Calculations on the (001) surface of W2Mo (space group Fmmm) (13.5 Å film) with GGA-PBE yield a mean distance to the nearest neighbour of 2.699 Å, a distance between the film's outermost nuclei of 11.05 Å and a shortest distance between two atoms of 2.673 Å.
With GGA-PBEsol, we obtain for the (10-10) surface of NbTiN2 (space group P-3m1) (10.1 Å film) a mean distance to the nearest neighbour of 2.095 Å, a distance between the film's outermost nuclei of 8.777 Å and a shortest distance between two atoms of 1.987 Å.
With r²SCAN, we obtain for the Hf2TiCN2(11-20) surface (space group P3m1) (9.5 Å film) a mean distance to the nearest neighbour of 2.131 Å, a distance between the film's outermost nuclei of 7.923 Å and a shortest distance between two atoms of 2.043 Å.
With r²SCAN, we obtain for the ordered Ga0.8Al0.2Sb(100) surface (space group Imm2) (6.5 Å film) a mean distance to the nearest neighbour of 2.653 Å, a distance between the film's outermost nuclei of 4.866 Å and a shortest distance between two atoms of 2.639 Å.
Calculations on the (110) surface of half-Heusler MgNiBi (space group F-43m) (8.9 Å film) with GGA-PBE yield a mean distance to the nearest neighbour of 2.625 Å, a distance between the film's outermost nuclei of 6.883 Å and a shortest distance between two atoms of 2.533 Å.
With GGA-PBE, we obtain for the (11-20) surface of PtCuAl3 (space group P3m1) (8.5 Å film) a mean distance to the nearest neighbour of 2.498 Å, a distance between the film's outermost nuclei of 6.524 Å and a shortest distance between two atoms of 2.462 Å.
Calculations on the ordered Hg0.5Zn0.5Se(11-20) surface (space group P3m1) (4.2 Å film) with GGA-PBE yield a mean distance to the nearest neighbour of 2.455 Å, a distance between the film's outermost nuclei of 2.728 Å and a shortest distance between two atoms of 2.404 Å.
Calculations on the (100) surface of MoWSi4 (space group Cmmm) (6.8 Å film) with GGA-PBEsol yield a mean distance to the nearest neighbour of 2.544 Å, a distance between the film's outermost nuclei of 4.552 Å and a shortest distance between two atoms of 2.509 Å.
With GGA-PBE, we obtain for the TiCrO4(010) surface (space group Cmmm) (9.7 Å film) a mean distance to the nearest neighbour of 1.889 Å, a distance between the film's outermost nuclei of 8.855 Å and a shortest distance between two atoms of 1.800 Å.
With GGA-PBEsol, we obtain for the (100) surface of AgCu2Sn (space group Pmn21) (4.4 Å film) a mean distance to the nearest neighbour of 2.613 Å, a distance between the film's outermost nuclei of 2.663 Å and a shortest distance between two atoms of 2.528 Å.
With GGA-PBE, we obtain for the CuPt-ordered In0.5Ga0.5As(11-20) surface (space group R3m) (4.2 Å film) a mean distance to the nearest neighbour of 2.495 Å, a distance between the film's outermost nuclei of 2.824 Å and a shortest distance between two atoms of 2.442 Å.
Calculations on a (001) surface slab of YbTe (about 12 Å thick, with Pb for the outermost Yb) with GGA-PBEsol yield a mean distance to the nearest neighbour of 3.075 Å, a height between the outermost atoms of 9.593 Å and a distance from a replaced site to the nearest atom of the rest of the film of 3.075 Å.
With GGA-PBEsol, we obtain for a (101) film of MoCo (about 8 Å thick ({111} on the underlying cubic axes), with Ir for the outermost Co) a mean distance to the nearest neighbour of 2.568 Å, a height between the outermost atoms of 6.449 Å and a distance from a replaced site to the nearest atom of the rest of the film of 2.600 Å.
With r²SCAN, we obtain for the (100) surface of SrHfO3 (space group Pnma) (11.6 Å film) a mean distance to the nearest neighbour of 2.107 Å, a distance between the film's outermost nuclei of 10.56 Å and a shortest distance between two atoms of 1.924 Å.
Calculations on the SrSi2(110) surface (space group I4_1/amd) (7.7 Å film) with LDA yield a mean distance to the nearest neighbour of 2.569 Å, a distance between the film's outermost nuclei of 6.230 Å and a shortest distance between two atoms of 2.286 Å.
With r2SCAN+D3(BJ), we obtain for a 2D sheet of ordered GaTe0.5Se0.5 (space group P6_3mc) (2 layers) a mean distance to the nearest neighbour of 2.497 Å, a height between the outermost atoms of 13.08 Å and a mean spacing of the layers of 8.240 Å.